{"compound": "Y2FeIrO7", "space_group": "Imma", "method": "r2SCAN+U", "Y 4d electron count per atom (filled states)": 1.1, "Y 4d-band center vs. E_F (occupied states) [eV]": -4.08, "Fe 3d electron count per atom (filled states)": 5.6, "Fe 3d-band center vs. E_F (occupied states) [eV]": -6.38, "Ir 5d electron count per atom (filled states)": 6.3, "Ir 5d-band center vs. E_F (occupied states) [eV]": -4.34}
{"compound": "tetragonal Ca2Rh4InGe3", "space_group": "P-4m2", "method": "r²SCAN", "Ge 4s electron count per atom (filled states)": 1.4, "Ge 4s-band center vs. E_F (occupied states) [eV]": -9.26, "Ge 4p electron count per atom (filled states)": 2.9, "Ge 4p-band center vs. E_F (occupied states) [eV]": -3.59}
{"compound": "monoclinic MnH2P3O10·2H2O", "space_group": "P2/c", "method": "r2SCAN+U+rVV10", "O 2p electron count per atom (filled states)": 5.0, "occupied O 2p band center relative to the valence band maximum [eV]": -3.98}
{"compound": "hexagonal ZrNiCuAl", "space_group": "P6_3mc", "method": "r²SCAN", "Zr 4d electron count per atom (filled states)": 3.2, "Zr 4d-band center vs. E_F (occupied states) [eV]": -2.41, "Ni 3d electron count per atom (filled states)": 8.8, "Ni 3d-band center vs. E_F (occupied states) [eV]": -2.20, "Cu 3d electron count per atom (filled states)": 9.6, "Cu 3d-band center vs. E_F (occupied states) [eV]": -3.72}
{"compound": "cubic ScCoCuGa", "space_group": "F-43m", "method": "r²SCAN", "Ga 4s electron count per atom (filled states)": 1.2, "Ga 4s-band center vs. E_F (occupied states) [eV]": -7.21, "Ga 4p electron count per atom (filled states)": 2.9, "Ga 4p-band center vs. E_F (occupied states) [eV]": -3.15}
{"compound": "tetragonal Zr4CoSn", "space_group": "P4/mcc", "method": "r²SCAN", "Sn 5p electron count per atom (filled states)": 3.0, "Sn 5p-band center vs. E_F (occupied states) [eV]": -2.82}
{"compound": "monoclinic Y6SnSi2Te3", "space_group": "C2/m", "method": "r2SCAN+rVV10", "Si 3p electron count per atom (filled states)": 3.3, "Si 3p-band center vs. E_F (occupied states) [eV]": -1.39, "Te 5s electron count per atom (filled states)": 1.7, "Te 5s-band center vs. E_F (occupied states) [eV]": -11.82, "Te 5p electron count per atom (filled states)": 4.6, "Te 5p-band center vs. E_F (occupied states) [eV]": -3.47}
{"compound": "tetragonal Ce2MgSi2", "space_group": "P4/mbm", "method": "r²SCAN", "Ce 5d electron count per atom (filled states)": 2.4, "Ce 5d-band center vs. E_F (occupied states) [eV]": -1.94, "Ce 4f electron count per atom (filled states)": 1.1, "Ce 4f-band center vs. E_F (occupied states) [eV]": -0.33, "Si 3p electron count per atom (filled states)": 3.0, "Si 3p-band center vs. E_F (occupied states) [eV]": -2.25}
{"compound": "orthorhombic Y5Ga2Bi2", "space_group": "Cmce", "method": "r2SCAN+rVV10", "Bi 6s electron count per atom (filled states)": 1.6, "Bi 6s-band center vs. E_F (occupied states) [eV]": -11.23, "Bi 6p electron count per atom (filled states)": 3.8, "Bi 6p-band center vs. E_F (occupied states) [eV]": -2.75}
{"compound": "triclinic C7H12INO", "space_group": "P-1", "method": "r2SCAN+rVV10", "N 2p electron count per atom (filled states)": 3.7, "occupied N 2p band center relative to the valence band maximum [eV]": -4.61, "I 5p electron count per atom (filled states)": 5.1, "occupied I 5p band center relative to the valence band maximum [eV]": -0.85}
{"compound": "rhombohedral La3Pd2Al7", "space_group": "R-3m", "method": "r²SCAN", "Al 3p electron count per atom (filled states)": 2.1, "Al 3p-band center vs. E_F (occupied states) [eV]": -2.84}
{"compound": "ScMnRhSi2", "space_group": "I-4m2", "method": "r²SCAN", "Si 3p electron count per atom (filled states)": 3.1, "Si 3p-band center vs. E_F (occupied states) [eV]": -3.84}
{"compound": "orthorhombic La2FeSbO7", "space_group": "Imma", "method": "r2SCAN+U", "Sb 5s electron count per atom (filled states)": 0.7, "occupied Sb 5s band center relative to the valence band maximum [eV]": -8.34, "Sb 5p electron count per atom (filled states)": 1.1, "occupied Sb 5p band center relative to the valence band maximum [eV]": -5.02, "O 2p electron count per atom (filled states)": 4.9, "occupied O 2p band center relative to the valence band maximum [eV]": -2.58}
{"compound": "tetragonal LaCuGa3", "space_group": "I-4m2", "method": "r²SCAN", "Ga 4s electron count per atom (filled states)": 1.0, "Ga 4s-band center vs. E_F (occupied states) [eV]": -6.97, "Ga 4p electron count per atom (filled states)": 2.2, "Ga 4p-band center vs. E_F (occupied states) [eV]": -3.14}
{"compound": "orthorhombic Na2LiAgSe2", "space_group": "Ibam", "method": "r²SCAN", "Ag 4d electron count per atom (filled states)": 9.9, "occupied Ag 4d band center relative to the valence band maximum [eV]": -3.65, "Se 4p electron count per atom (filled states)": 5.2, "occupied Se 4p band center relative to the valence band maximum [eV]": -1.97}
{"compound": "Zr3AuIn2", "space_group": "P4/mmm", "method": "r²SCAN", "Zr 4d electron count per atom (filled states)": 3.1, "Zr 4d-band center vs. E_F (occupied states) [eV]": -1.74, "Au 5d electron count per atom (filled states)": 9.5, "Au 5d-band center vs. E_F (occupied states) [eV]": -5.20, "In 5s electron count per atom (filled states)": 1.1, "In 5s-band center vs. E_F (occupied states) [eV]": -6.18}
{"compound": "monoclinic C4H14I6N2Pb", "space_group": "P2_1/c", "method": "r2SCAN+rVV10", "N 2p electron count per atom (filled states)": 3.7, "occupied N 2p band center relative to the valence band maximum [eV]": -8.65, "H 1s electron count per atom (filled states)": 0.6, "occupied H 1s band center relative to the valence band maximum [eV]": -6.79, "Pb 6s electron count per atom (filled states)": 2.0, "occupied Pb 6s band center relative to the valence band maximum [eV]": -6.99}
{"compound": "tetragonal CaSc2AlO", "space_group": "P4/mmm", "method": "r²SCAN", "Sc 3d electron count per atom (filled states)": 1.8, "Sc 3d-band center vs. E_F (occupied states) [eV]": -2.01, "Al 3p electron count per atom (filled states)": 3.1, "Al 3p-band center vs. E_F (occupied states) [eV]": -1.85, "O 2p electron count per atom (filled states)": 5.1, "O 2p-band center vs. E_F (occupied states) [eV]": -6.52}
{"compound": "monoclinic K2BiPuSe4", "space_group": "P2/m", "method": "r2SCAN+rVV10", "Pu 5f electron count per atom (filled states)": 5.3, "occupied Pu 5f band center relative to the valence band maximum [eV]": -0.60, "Se 4p electron count per atom (filled states)": 4.8, "occupied Se 4p band center relative to the valence band maximum [eV]": -2.36}
{"compound": "hexagonal Hf6RhGa2", "space_group": "P-62m", "method": "r²SCAN", "Ga 4p electron count per atom (filled states)": 2.5, "Ga 4p-band center vs. E_F (occupied states) [eV]": -2.37}
{"compound": "orthorhombic FrAuS2", "space_group": "Cmcm", "method": "r2SCAN+rVV10", "Au 5d electron count per atom (filled states)": 9.1, "occupied Au 5d band center relative to the valence band maximum [eV]": -4.43, "S 3p electron count per atom (filled states)": 4.8, "occupied S 3p band center relative to the valence band maximum [eV]": -2.19}
{"compound": "monoclinic La2Ir2In3", "space_group": "C2/m", "method": "r²SCAN", "La 5d electron count per atom (filled states)": 2.1, "La 5d-band center vs. E_F (occupied states) [eV]": -2.56, "La 4f electron count per atom (filled states)": 0.2, "La 4f-band center vs. E_F (occupied states) [eV]": -1.76, "Ir 5d electron count per atom (filled states)": 8.1, "Ir 5d-band center vs. E_F (occupied states) [eV]": -2.44}
{"compound": "ZrTa2Te6", "space_group": "C2/m", "method": "r2SCAN+rVV10", "Zr 4d electron count per atom (filled states)": 3.0, "Zr 4d-band center vs. E_F (occupied states) [eV]": -2.86, "Ta 5d electron count per atom (filled states)": 4.0, "Ta 5d-band center vs. E_F (occupied states) [eV]": -2.87, "Te 5s electron count per atom (filled states)": 1.8, "Te 5s-band center vs. E_F (occupied states) [eV]": -11.56}
{"compound": "tetragonal La5As4Br", "space_group": "I4/m", "method": "r2SCAN+rVV10", "As 4p electron count per atom (filled states)": 3.8, "As 4p-band center vs. E_F (occupied states) [eV]": -2.57, "Br 4p electron count per atom (filled states)": 5.1, "Br 4p-band center vs. E_F (occupied states) [eV]": -6.50}
{"compound": "monoclinic RbCrPuO6", "space_group": "P2_1", "method": "r2SCAN+U", "Rb 4p electron count per atom (filled states)": 6.0, "occupied Rb 4p band center relative to the valence band maximum [eV]": -9.39, "Cr 3d electron count per atom (filled states)": 3.9, "occupied Cr 3d band center relative to the valence band maximum [eV]": -4.78, "Pu 6d electron count per atom (filled states)": 1.4, "occupied Pu 6d band center relative to the valence band maximum [eV]": -3.76}
{"compound": "hexagonal Mn4NiAuN2", "space_group": "P-6m2", "method": "r²SCAN", "Mn 3d electron count per atom (filled states)": 5.4, "Mn 3d-band center vs. E_F (occupied states) [eV]": -3.30, "Ni 3d electron count per atom (filled states)": 8.9, "Ni 3d-band center vs. E_F (occupied states) [eV]": -1.77, "Au 5d electron count per atom (filled states)": 9.7, "Au 5d-band center vs. E_F (occupied states) [eV]": -5.02}
{"compound": "orthorhombic Rh5PtGa6", "space_group": "Immm", "method": "r²SCAN", "Rh 4d electron count per atom (filled states)": 8.4, "Rh 4d-band center vs. E_F (occupied states) [eV]": -3.03, "Pt 5d electron count per atom (filled states)": 9.0, "Pt 5d-band center vs. E_F (occupied states) [eV]": -4.26, "Ga 4s electron count per atom (filled states)": 1.0, "Ga 4s-band center vs. E_F (occupied states) [eV]": -8.18}
{"compound": "monoclinic CaGeIrO5", "space_group": "C2/c", "method": "r²SCAN", "Ge 4s electron count per atom (filled states)": 0.5, "occupied Ge 4s band center relative to the valence band maximum [eV]": -8.84, "Ge 4p electron count per atom (filled states)": 1.0, "occupied Ge 4p band center relative to the valence band maximum [eV]": -5.89, "Ir 5d electron count per atom (filled states)": 6.7, "occupied Ir 5d band center relative to the valence band maximum [eV]": -3.19}
{"compound": "orthorhombic La2ScGe2", "space_group": "Immm", "method": "r²SCAN", "Ge 4s electron count per atom (filled states)": 1.4, "Ge 4s-band center vs. E_F (occupied states) [eV]": -8.22, "Ge 4p electron count per atom (filled states)": 3.0, "Ge 4p-band center vs. E_F (occupied states) [eV]": -2.08}
{"compound": "RbV5S8", "space_group": "Cm", "method": "r²SCAN", "Rb 4p electron count per atom (filled states)": 6.0, "occupied Rb 4p band center relative to the valence band maximum [eV]": -11.35, "V 3d electron count per atom (filled states)": 3.7, "occupied V 3d band center relative to the valence band maximum [eV]": -2.26, "S 3p electron count per atom (filled states)": 4.7, "occupied S 3p band center relative to the valence band maximum [eV]": -3.64}
{"compound": "monoclinic PdTi2Se6", "space_group": "C2/m", "method": "r2SCAN+rVV10", "Pd 4d electron count per atom (filled states)": 8.9, "Pd 4d-band center vs. E_F (occupied states) [eV]": -2.81, "Ti 3d electron count per atom (filled states)": 2.8, "Ti 3d-band center vs. E_F (occupied states) [eV]": -2.16, "Se 4p electron count per atom (filled states)": 4.3, "Se 4p-band center vs. E_F (occupied states) [eV]": -2.79}
{"compound": "orthorhombic Rb3Mn2Cl4F3", "space_group": "Imm2", "method": "r2SCAN+U", "F 2p electron count per atom (filled states)": 5.8, "occupied F 2p band center relative to the valence band maximum [eV]": -3.17}